DFT results

When ZnO is calculated with r²SCAN (remark: the longest shear waves are probably too slow), the direction-averaged slow transverse sound speed is 2.38 km/s and the direction-averaged fast transverse sound speed is 2.73 km/s.